Simulation summary

Sc<sub>2</sub>GeTe in R3m, No. 160, selenium at the tellurium position (Se<sub>Te</sub>), 1-in-7 replacement by LDA -> density of states N(E) averaged over approximately E<sub>F</sub> ± 0.4 eV 0.407 states/eV per atom
Ag<sub>2</sub>Cu<sub>2</sub>Al in P3m1, No. 156, gold at the copper position (Au<sub>Cu</sub>) (site 4 of 4), 6.25% Au-doped by HSE06 -> density of states N(E) averaged over approximately E<sub>F</sub> ± 0.4 eV 0.225 states/eV per atom
Pt<sub>2</sub>Pd<sub>4</sub>GeSi<sub>2</sub> in P1, No. 1, iron at the platinum position (Fe<sub>Pt</sub>) (3-fold site), 1-in-6 replacement by HSE06 -> density of states N(E) averaged over approximately E<sub>F</sub> ± 0.4 eV 0.155 states/eV per atom, spin polarisation in the vicinity of the Fermi level -10.48 %, total magnetic moment per cell 2.752 μB, largest atomic spin magnetic moment 2.990 μB
Pd<sub>4</sub>S in P-42<sub>1</sub>c, No. 114 by MS0 -> density of states N(E) averaged over approximately E<sub>F</sub> ± 0.4 eV 0.611 states/eV per atom
SrMg<sub>5</sub>Zn<sub>2</sub> in Immm, No. 71, copper at the magnesium position (Cu<sub>Mg</sub>) (10-fold site), 1-in-15 replacement by PBEsol -> density of states N(E) averaged over approximately E<sub>F</sub> ± 0.4 eV 0.479 states/eV per atom
Ca5MgGa2 in Fmmm, Cd substituting for Ca (14-fold site), 1 in 20 by r²SCAN+SOC -> density of states N(E) averaged over approximately E<sub>F</sub> ± 0.4 eV 0.769 states/eV per atom
Hf<sub>5</sub>Zr<sub>3</sub>N<sub>8</sub> in P2/m, No. 10, carbon at the nitrogen position (C<sub>N</sub>) (site 1 of 4), 12.5% C-doped by LDA -> density of states N(E) averaged over approximately E<sub>F</sub> ± 0.4 eV 0.278 states/eV per atom
Pt3Al in P4/mbm, Sc substituting for Al, 1 in 8 by r²SCAN+SOC -> density of states N(E) averaged over approximately E<sub>F</sub> ± 0.4 eV 0.555 states/eV per atom